Simulation summary

Formula; Symmetry; Method; Density [g/cm³]; Energy above competing phases [meV/atom]; Cohesive energy [eV/atom]
CrGd2NaS5; #63; DFT-PBE; 4.56; 120; 4.59